compound, case, method, remark, "Ir 4f7/2 BE (vs. E_F, one-point calibration to experiment) [eV]", Ir 4f7/2 chemical shift referenced to the substrate's own Ir 4f7/2 line [eV], "Ir 4f7/2 core-level shift excluding final-state screening, relative to the same line of the substrate [eV]", ΔBE_final(Ir 4f7/2) vs. substrate peak [eV]
bare Ir(111) surface, "surface Ir atom (bonded to H and 9 Ir; level with the adsorbate-free surface's top heavy atom; one of 2 alike) beside reacted Si2H6 (split into H2Si2 (on Ir) and 4 × H (on Ir)), 0.98 nm⁻² coverage", r2SCAN ΔSCF on r2SCAN+rVV10 geometries, "its lab check passed, but had no case like this; other products may be lower", 60.34, -0.47, -0.49, 0.02